{"compound": "V2FeNi", "space_group": "P4/mmm, no. 123", "method": "r2SCAN", "Fermi-level DOS projected onto V 3d orbitals (per eV per V atom)": 1.39, "Fermi-level DOS projected onto Fe 3d orbitals (per eV per Fe atom)": 0.44, "Fermi-level DOS projected onto Ni 3d orbitals (per eV per Ni atom)": 0.75}
{"compound": "Ni2PtSe6", "space_group": "C2/m, no. 12", "method": "r²SCAN+rVV10", "Fermi-level DOS projected onto Ni 3d orbitals (per eV per Ni atom)": 0.61, "Fermi-level DOS projected onto Pt 5d orbitals (per eV per Pt atom)": 0.22, "Fermi-level DOS projected onto Se 4p orbitals (per eV per Se atom)": 0.37}
{"compound": "NiPt3Al2", "space_group": "Cmmm, no. 65", "method": "r2SCAN", "Fermi-level DOS projected onto Ni 3d orbitals (per eV per Ni atom)": 0.89, "Fermi-level DOS projected onto Pt 5d orbitals (per eV per Pt atom)": 0.27, "Fermi-level DOS projected onto Al 3p orbitals (per eV per Al atom)": 0.13}
{"compound": "Sn3SbAs4", "space_group": "Cmmm, no. 65", "method": "r2SCAN", "Fermi-level DOS projected onto Sn 5s orbitals (per eV per Sn atom)": 0.14, "Fermi-level DOS projected onto Sn 5p orbitals (per eV per Sn atom)": 0.21, "Fermi-level DOS projected onto Sb 5s orbitals (per eV per Sb atom)": 0.11, "Fermi-level DOS projected onto Sb 5p orbitals (per eV per Sb atom)": 0.29, "Fermi-level DOS projected onto As 4s orbitals (per eV per As atom)": 0.027, "Fermi-level DOS projected onto As 4p orbitals (per eV per As atom)": 0.34}
{"compound": "Mg6Ni5Cu", "space_group": "Cmmm, no. 65", "method": "r2SCAN", "Fermi-level DOS projected onto Ni 3d orbitals (per eV per Ni atom)": 0.45, "Fermi-level DOS projected onto Cu 3d orbitals (per eV per Cu atom)": 0.073}
{"compound": "Hf3PdZn2", "space_group": "P4mm", "method": "r2SCAN", "Fermi-level DOS projected onto Hf 5d orbitals (per eV per Hf atom)": 0.77, "Fermi-level DOS projected onto Pd 4d orbitals (per eV per Pd atom)": 0.16, "Fermi-level DOS projected onto Zn 3d orbitals (per eV per Zn atom)": 0.015}
{"compound": "EuCu5In", "space_group": "R-3m, no. 166", "method": "r2SCAN", "Fermi-level DOS projected onto Eu 5d orbitals (per eV per Eu atom)": 0.55, "Fermi-level DOS projected onto Eu 4f orbitals (per eV per Eu atom)": 0.62, "Fermi-level DOS projected onto Cu 3d orbitals (per eV per Cu atom)": 0.10, "Fermi-level DOS projected onto In 5s orbitals (per eV per In atom)": 0.056, "Fermi-level DOS projected onto In 5p orbitals (per eV per In atom)": 0.67}
{"compound": "VFe2Ni6", "space_group": "C2/m, no. 12", "method": "r2SCAN", "Fermi-level DOS projected onto V 3d orbitals (per eV per V atom)": 1.09, "Fermi-level DOS projected onto Fe 3d orbitals (per eV per Fe atom)": 0.51, "Fermi-level DOS projected onto Ni 3d orbitals (per eV per Ni atom)": 0.62}
{"compound": "Sc8Ge3SeS4", "space_group": "R-3m, no. 166", "method": "r2SCAN", "Fermi-level DOS projected onto Sc 3d orbitals (per eV per Sc atom)": 0.38, "Fermi-level DOS projected onto Ge 4s orbitals (per eV per Ge atom)": 0.001, "Fermi-level DOS projected onto Ge 4p orbitals (per eV per Ge atom)": 0.10, "Fermi-level DOS projected onto Se 4p orbitals (per eV per Se atom)": 0.048, "Fermi-level DOS projected onto S 3p orbitals (per eV per S atom)": 0.043}
{"compound": "Sc6GeAs2Te3", "space_group": "C2/m", "method": "r2SCAN", "Fermi-level DOS projected onto Sc 3d orbitals (per eV per Sc atom)": 0.68, "Fermi-level DOS projected onto Ge 4s orbitals (per eV per Ge atom)": 0.003, "Fermi-level DOS projected onto Ge 4p orbitals (per eV per Ge atom)": 0.075, "Fermi-level DOS projected onto As 4s orbitals (per eV per As atom)": 0.003, "Fermi-level DOS projected onto As 4p orbitals (per eV per As atom)": 0.046, "Fermi-level DOS projected onto Te 5s orbitals (per eV per Te atom)": 0.002}
{"compound": "YRh2B", "space_group": "Cmcm, no. 63", "method": "r2SCAN", "Fermi-level DOS projected onto Y 4d orbitals (per eV per Y atom)": 0.27, "Fermi-level DOS projected onto Rh 4d orbitals (per eV per Rh atom)": 0.23, "Fermi-level DOS projected onto B 2p orbitals (per eV per B atom)": 0.19}
{"compound": "Fr2PuO5", "space_group": "P4/mmm", "method": "r²SCAN+U", "Fermi-level DOS projected onto Pu 6d orbitals (per eV per Pu atom)": 0.017, "Fermi-level DOS projected onto Pu 5f orbitals (per eV per Pu atom)": 0.43, "Fermi-level DOS projected onto O 2p orbitals (per eV per O atom)": 0.60}